Computed values

Formula & Symmetry & System & Theory & Remark & Defect formation energy [eV] \\
\hline
TaNbMoSi6 & P2 & neutral Nb vacancy, 36-atom cell, from the pure elements & DFT (PBE) & - & 3.3 \\
HfO8Sn3 & Pmmm, #47 & neutral oxygen vacancy (site 1 of 4), 24-atom cell, from the pure elements & DFT (PBE) & doubtful: it includes the strain energy of another functional's geometry & 3.7 \\
B1 InP & - & neutral indium vacancy, 32-atom cell, In-rich & DFT-LDA & doubtful & 2.1 \\
SiGe2N4 & I-42d & neutral Si vacancy, 28-atom cell, from the pure elements & DFT (PBEsol) & - & 10.8 \\
MnS2 & Pa-3, #205 & neutral manganese vacancy, 24-atom cell, Mn-rich & DFT (PBEsol) & - & 2.3 \\
ClPW & - & neutral phosphorus antisite on the chlorine site in a sheet, 36-atom cell, from the pure elements & DFT (PBEsol) & - & 1.5 \\
ordered Hf0.75Zr0.25O2 & Pmm2, #25 & neutral interstitial hydrogen atom, 24-atom cell, from the pure elements & r2SCAN meta-GGA & doubtful: it includes the strain energy of another functional's geometry & 3.3 \\
K2NbO6Ta & Amm2, #38 & neutral interstitial oxygen, 30-atom cell, from the pure elements & LAK & doubtful: it includes the strain energy of another functional's geometry & 1.8 \\
SiGe7 & R3m & neutral Ge vacancy (site 3 of 3), under +1.6% of biaxial strain in the (111) plane, 32-atom cell, Si-rich & SevenNet-l3i5 (machine-learned potential) & - & 1.9 \\
tetragonal OSZr & P4/nmm, #129 & neutral zirconium vacancy, 24-atom cell, from the pure elements & SevenNet-l3i5 (machine-learned potential) & - & 8.7 \\
Ge2InTe5Y & P3m1, #156 & neutral germanium vacancy (site 1 of 2), 36-atom cell, from the pure elements & vdW-DF-cx & doubtful: it includes the strain energy of another functional's geometry & 0.7 \\
N2TaW & Imm2, #44 & neutral tungsten vacancy, 32-atom cell, from the pure elements & SevenNet-l3i5 (machine-learned potential) & - & -0.7 \\
In2GaAlO6 & P-6m2 & neutral O vacancy (next to 1 Ga and 3 In), 30-atom cell, from the pure elements & DFT (PBEsol) & doubtful: it includes the strain energy of another functional's geometry & 4.4 \\
Ge3Si3N8 & Pm & neutral Ge vacancy (site 3 of 3), 28-atom cell, from the pure elements & SevenNet-0+D3(BJ) (machine-learned potential) & - & 9.0 \\
CGe3Si4 & Amm2, #38 & neutral silicon vacancy (next to 2 C), 32-atom cell, from the pure elements & DFT (PBEsol) & - & 0.8 \\
spinel CdIn2O4 & Fd-3m & neutral In-on-Cd antisite, 28-atom cell, from the pure elements & PET-OMat-S (machine-learned potential) & - & -0.3 \\